Formula & Space group & Method & Result \\
\hline
TlCuOF & I2_12_12_1, #24 & r2SCAN+rVV10 & current spin polarization along the optimal direction 0.0 %; largest altermagnetic splitting between spin-up and spin-down bands 0.00 eV; mean altermagnetic spin-splitting energy ⟨ΔE⟩ 0.000 eV; energy by which the lowest altermagnetic ordering is favored over its best non-AM competitor -27.6 meV per magnetic atom \\
CH4O2Se & P-1 & r2SCAN+D4 & ρ 2.53 g/cm^3; formation energy ΔE_cp relative to the most competing phases 333 meV/atom \\